scalar-relativistic LDA gives a two-atom system of uncharged Li and F in free space (lowest-energy electronic solution found, vs. two non-interacting atoms) (remark: not checked against measurements) an interaction energy at a separation of 0.05 Å of 5699.0 eV, an interaction energy at a separation of 0.07 Å of 3666.2 eV, an interaction energy at a separation of 0.1 Å of 2220.9 eV, an interaction energy at a separation of 0.125 Å of 1580.6 eV, an interaction energy at a separation of 0.15 Å of 1170.4 eV and an interaction energy at a separation of 0.2 Å of 688.7 eV.

scalar-relativistic ωB97M-V predicts that a two-atom system of uncharged Cr and Lu in free space (lowest-energy electronic solution found, vs. two non-interacting atoms) (remark: not checked against measurements) has an interaction energy at a separation of 0.7 Å of 631.0 eV, an interaction energy at a separation of 0.8 Å of 356.3 eV, an interaction energy at a separation of 0.9 Å of 205.3 eV, an interaction energy at a separation of 1 Å of 122.0 eV, an interaction energy at a separation of 1.1 Å of 74.50 eV and an interaction energy at a separation of 1.2 Å of 46.05 eV.

scalar-relativistic r2SCAN gives a two-atom system of uncharged Li and Ge in free space (lowest-energy electronic solution found, vs. two non-interacting atoms) (remark: not checked against measurements) an interaction energy at a separation of 0.07 Å of 11631.1 eV, an interaction energy at a separation of 0.1 Å of 6807.2 eV, an interaction energy at a separation of 0.125 Å of 4742.3 eV, an interaction energy at a separation of 0.15 Å of 3448.0 eV, an interaction energy at a separation of 0.2 Å of 1966.4 eV and an interaction energy at a separation of 0.25 Å of 1209.6 eV.

scalar-relativistic MP2 gives a two-atom system of uncharged Li and Y in free space (lowest-energy electronic solution found, vs. two non-interacting atoms) (remark: not checked against measurements) an interaction energy at a separation of 0.8 Å of 73.38 eV, an interaction energy at a separation of 0.9 Å of 49.34 eV, an interaction energy at a separation of 1 Å of 33.32 eV, an interaction energy at a separation of 1.1 Å of 22.52 eV, an interaction energy at a separation of 1.2 Å of 15.30 eV and an interaction energy at a separation of 1.8 Å of 2.226 eV.

scalar-relativistic ωB97M-V gives a two-atom system of uncharged Ca and Os in free space (lowest-energy electronic solution found, vs. two non-interacting atoms) (remark: not checked against measurements; lacks spin-orbit coupling, which matters here) an interaction energy at a separation of 1 Å of 137.1 eV, an interaction energy at a separation of 1.1 Å of 84.91 eV, an interaction energy at a separation of 1.2 Å of 52.67 eV, an interaction energy at a separation of 1.3 Å of 32.28 eV, an interaction energy at a separation of 1.4 Å of 19.37 eV and an interaction energy at a separation of 1.5 Å of 11.36 eV.

scalar-relativistic MP2 predicts that a two-atom system of uncharged Ar and Te in free space (lowest-energy electronic solution found, vs. two non-interacting atoms) (remark: not checked against measurements) has an interaction energy at a separation of 0.4 Å of 3067.8 eV, an interaction energy at a separation of 0.45 Å of 2235.2 eV, an interaction energy at a separation of 0.5 Å of 1680.3 eV, an interaction energy at a separation of 0.6 Å of 993.9 eV, an interaction energy at a separation of 0.7 Å of 594.3 eV and an interaction energy at a separation of 0.8 Å of 375.1 eV.

scalar-relativistic CCSD(T) gives a two-atom system of uncharged Cs and La in free space (lowest-energy electronic solution found, vs. two non-interacting atoms) (remark: not checked against measurements; less sure, as one determinant describes the pair poorly) an interaction energy at a separation of 2.8 Å of 0.467 eV.

scalar-relativistic LDA gives an isolated pair of neutral He and S atoms (lowest electronic state found, relative to the separate atoms) (remark: not checked against measurements) an interaction energy at a separation of 1.2 Å of 2.166 eV, an interaction energy at a separation of 1.3 Å of 1.482 eV, an interaction energy at a separation of 1.4 Å of 1.154 eV, an interaction energy at a separation of 1.5 Å of 1.021 eV, an interaction energy at a separation of 1.6 Å of 0.993 eV and an interaction energy at a separation of 1.8 Å of 0.752 eV.

scalar-relativistic CCSD(T) predicts that a two-atom system of uncharged Ru and Os in free space (lowest-energy electronic solution found, vs. two non-interacting atoms) (remark: not checked against measurements; less sure, as one determinant describes the pair poorly) has an interaction energy at a separation of 0.4 Å of 7588.9 eV.

scalar-relativistic CCSD(T) gives a two-atom system of uncharged I and Os in free space (lowest-energy electronic solution found, vs. two non-interacting atoms) (remark: not checked against measurements) an interaction energy at a separation of 1.1 Å of 210.8 eV.

scalar-relativistic LDA predicts that a two-atom system of uncharged C and Br in free space (lowest-energy electronic solution found, vs. two non-interacting atoms) (remark: not checked against measurements) has an interaction energy at a separation of 1.5 Å of -3.083 eV and an interaction energy at a separation of 1.6 Å of -4.156 eV.

scalar-relativistic LDA gives a two-atom system of uncharged S and Y in free space (lowest-energy electronic solution found, vs. two non-interacting atoms) (remark: not checked against measurements) an interaction energy at a separation of 1.8 Å of -2.575 eV and an interaction energy at a separation of 2 Å of -5.625 eV.

scalar-relativistic MP2 predicts that a two-atom system of uncharged Y and Pt in free space (lowest-energy electronic solution found, vs. two non-interacting atoms) (remark: not checked against measurements; lacks spin-orbit coupling, which matters here) has an interaction energy at a separation of 1.8 Å of -1.633 eV and an interaction energy at a separation of 2 Å of -5.217 eV.

scalar-relativistic PBE0 gives a two-atom system of uncharged S and Pb in free space (lowest-energy electronic solution found, vs. two non-interacting atoms) (remark: not checked against measurements) an interaction energy at a separation of 0.7 Å of 644.1 eV, an interaction energy at a separation of 0.8 Å of 390.6 eV and an interaction energy at a separation of 0.9 Å of 242.2 eV.

scalar-relativistic PBE0 predicts that a homonuclear pair of neutral germanium atoms in isolation (lowest-energy electronic solution found, vs. two non-interacting atoms) (remark: not checked against measurements) has an interaction energy at a separation of 2 Å of -2.045 eV.

scalar-relativistic LDA gives a two-atom system of uncharged Si and Se in free space (lowest-energy electronic solution found, vs. two non-interacting atoms) (remark: not checked against measurements) an interaction energy at a separation of 1.1 Å of 51.39 eV, an interaction energy at a separation of 1.2 Å of 32.20 eV, an interaction energy at a separation of 1.3 Å of 18.67 eV, an interaction energy at a separation of 1.4 Å of 9.285 eV, an interaction energy at a separation of 1.5 Å of 2.937 eV and an interaction energy at a separation of 1.6 Å of -1.229 eV.

scalar-relativistic MP2 predicts that a two-atom system of uncharged Rb and Te in free space (lowest-energy electronic solution found, vs. two non-interacting atoms) (remark: not checked against measurements) has an interaction energy at a separation of 0.4 Å of 5345.5 eV, an interaction energy at a separation of 0.45 Å of 3795.1 eV, an interaction energy at a separation of 0.5 Å of 2790.0 eV, an interaction energy at a separation of 0.6 Å of 1620.9 eV, an interaction energy at a separation of 0.7 Å of 979.2 eV and an interaction energy at a separation of 0.8 Å of 595.0 eV.

scalar-relativistic ωB97M-V gives a two-atom system of uncharged P and Se in free space (lowest-energy electronic solution found, vs. two non-interacting atoms) (remark: not checked against measurements) an interaction energy at a separation of 1.8 Å of -2.825 eV and an interaction energy at a separation of 2 Å of -3.787 eV.

scalar-relativistic MP2 gives a two-atom system of uncharged K and Tl in free space (lowest-energy electronic solution found, vs. two non-interacting atoms) (remark: not checked against measurements; lacks spin-orbit coupling, which matters here) an interaction energy at a separation of 1.6 Å of 19.83 eV, an interaction energy at a separation of 1.8 Å of 10.16 eV, an interaction energy at a separation of 2 Å of 5.197 eV, an interaction energy at a separation of 2.2 Å of 2.587 eV, an interaction energy at a separation of 2.4 Å of 1.221 eV and an interaction energy at a separation of 2.6 Å of 0.535 eV.

scalar-relativistic CCSD(T) gives a two-atom system of uncharged K and Ba in free space (lowest-energy electronic solution found, vs. two non-interacting atoms) (remark: not checked against measurements) an interaction energy at a separation of 0.4 Å of 3329.5 eV, an interaction energy at a separation of 0.45 Å of 2432.5 eV, an interaction energy at a separation of 0.5 Å of 1818.5 eV, an interaction energy at a separation of 0.6 Å of 1038.2 eV, an interaction energy at a separation of 0.7 Å of 631.0 eV and an interaction energy at a separation of 0.8 Å of 410.7 eV.

scalar-relativistic MP2 predicts that a two-atom system of uncharged Ni and Ge in free space (lowest-energy electronic solution found, vs. two non-interacting atoms) (remark: not checked against measurements; far from CCSD(T), as second order isn't enough) has an interaction energy at a separation of 1.3 Å of 17.07 eV, an interaction energy at a separation of 1.4 Å of 7.945 eV, an interaction energy at a separation of 1.5 Å of 2.113 eV, an interaction energy at a separation of 1.6 Å of -1.613 eV and an interaction energy at a separation of 1.8 Å of -5.350 eV.

scalar-relativistic CCSD(T) predicts that a two-atom system of uncharged B and Hg in free space (lowest-energy electronic solution found, vs. two non-interacting atoms) (remark: not checked against measurements) has an interaction energy at a separation of 0.2 Å of 6350.2 eV, an interaction energy at a separation of 0.25 Å of 3927.7 eV, an interaction energy at a separation of 0.3 Å of 2589.2 eV, an interaction energy at a separation of 0.35 Å of 1761.3 eV, an interaction energy at a separation of 0.4 Å of 1232.2 eV and an interaction energy at a separation of 0.45 Å of 888.2 eV.

scalar-relativistic r2SCAN predicts that a two-atom system of uncharged Ti and Te in free space (lowest-energy electronic solution found, vs. two non-interacting atoms) (remark: not checked against measurements) has an interaction energy at a separation of 0.25 Å of 11593.6 eV, an interaction energy at a separation of 0.3 Å of 7467.8 eV, an interaction energy at a separation of 0.35 Å of 5039.5 eV, an interaction energy at a separation of 0.4 Å of 3537.7 eV, an interaction energy at a separation of 0.45 Å of 2571.4 eV and an interaction energy at a separation of 0.5 Å of 1911.6 eV.

scalar-relativistic MP2 predicts that a two-atom system of uncharged Cu and Zr in free space (lowest-energy electronic solution found, vs. two non-interacting atoms) (remark: not checked against measurements; less sure, as one determinant describes the pair poorly) has an interaction energy at a separation of 1.6 Å of 6.000 eV, an interaction energy at a separation of 1.8 Å of 1.468 eV and an interaction energy at a separation of 2 Å of -0.510 eV.

scalar-relativistic PBE0 gives a two-atom system of uncharged H and La in free space (lowest-energy electronic solution found, vs. two non-interacting atoms) (remark: not checked against measurements) an interaction energy at a separation of 0.25 Å of 746.5 eV, an interaction energy at a separation of 0.3 Å of 499.8 eV, an interaction energy at a separation of 0.35 Å of 348.6 eV, an interaction energy at a separation of 0.4 Å of 252.8 eV, an interaction energy at a separation of 0.45 Å of 189.3 eV and an interaction energy at a separation of 0.5 Å of 145.1 eV.

scalar-relativistic MP2 gives a two-atom system of uncharged Kr and Mo in free space (lowest-energy electronic solution found, vs. two non-interacting atoms) (remark: not checked against measurements) an interaction energy at a separation of 0.45 Å of 3215.4 eV, an interaction energy at a separation of 0.5 Å of 2298.2 eV, an interaction energy at a separation of 0.6 Å of 1242.8 eV, an interaction energy at a separation of 0.7 Å of 737.0 eV, an interaction energy at a separation of 0.8 Å of 464.2 eV and an interaction energy at a separation of 0.9 Å of 299.8 eV.

scalar-relativistic PBE0 gives a two-atom system of uncharged Br and Bi in free space (lowest-energy electronic solution found, vs. two non-interacting atoms) (remark: not checked against measurements; lacks spin-orbit coupling, which matters here) an interaction energy at a separation of 1.1 Å of 170.5 eV, an interaction energy at a separation of 1.2 Å of 112.8 eV, an interaction energy at a separation of 1.3 Å of 75.53 eV, an interaction energy at a separation of 1.4 Å of 50.60 eV, an interaction energy at a separation of 1.5 Å of 33.57 eV and an interaction energy at a separation of 1.6 Å of 21.80 eV.

scalar-relativistic CCSD(T) gives a two-atom system of uncharged C and Tl in free space (lowest-energy electronic solution found, vs. two non-interacting atoms) (remark: not checked against measurements) an interaction energy at a separation of 0.6 Å of 447.2 eV and an interaction energy at a separation of 0.7 Å of 258.5 eV.

scalar-relativistic Hartree-Fock predicts that a two-atom system of uncharged La and Hf in free space (lowest-energy electronic solution found, vs. two non-interacting atoms) (remark: not checked against measurements; lacks spin-orbit coupling, which matters here) has an interaction energy at a separation of 1.1 Å of 204.2 eV, an interaction energy at a separation of 1.2 Å of 135.1 eV, an interaction energy at a separation of 1.3 Å of 90.84 eV, an interaction energy at a separation of 1.4 Å of 61.17 eV, an interaction energy at a separation of 1.5 Å of 41.47 eV and an interaction energy at a separation of 1.6 Å of 27.99 eV.

scalar-relativistic PBE0 predicts that an isolated pair of neutral Kr and Hg atoms (lowest electronic state found, relative to the separate atoms) (remark: not checked against measurements) has an interaction energy at a separation of 1.4 Å of 48.47 eV, an interaction energy at a separation of 1.5 Å of 33.36 eV, an interaction energy at a separation of 1.6 Å of 23.21 eV, an interaction energy at a separation of 1.8 Å of 11.61 eV, an interaction energy at a separation of 2 Å of 6.052 eV and an interaction energy at a separation of 2.2 Å of 3.256 eV.

scalar-relativistic r2SCAN gives a two-atom system of uncharged Sr and Ag in free space (lowest-energy electronic solution found, vs. two non-interacting atoms) (remark: not checked against measurements) an interaction energy at a separation of 0.7 Å of 891.5 eV, an interaction energy at a separation of 0.8 Å of 540.3 eV, an interaction energy at a separation of 0.9 Å of 326.4 eV, an interaction energy at a separation of 1 Å of 201.2 eV, an interaction energy at a separation of 1.1 Å of 127.4 eV and an interaction energy at a separation of 1.2 Å of 82.30 eV.

scalar-relativistic r2SCAN predicts that a homonuclear pair of neutral tantalum atoms in isolation (lowest-energy electronic solution found, vs. two non-interacting atoms) (remark: not checked against measurements; lacks spin-orbit coupling, which matters here) has an interaction energy at a separation of 1.1 Å of 151.3 eV, an interaction energy at a separation of 1.2 Å of 90.15 eV, an interaction energy at a separation of 1.3 Å of 53.07 eV, an interaction energy at a separation of 1.4 Å of 30.30 eV, an interaction energy at a separation of 1.5 Å of 16.41 eV and an interaction energy at a separation of 1.6 Å of 7.794 eV.